Computed values

* ordered GaSe$_{0.5}$S$_{0.5}$ (P3m1, no. 156), uniaxially strained by +1% along [11-20]: PBE+D3(BJ) theoretical band gap 0.9 eV